Calculated properties

Formula & Symmetry & System & Functional & Density of states within about 0.4 eV of the Fermi level [states/eV per atom] \\
\hline
ruthenium(IV) oxide (RuO$_{2}$) & No. 136 & calcium at the ruthenium position (CaRu), 1/8 substitution & DFT-PBEsol & 0.593 \\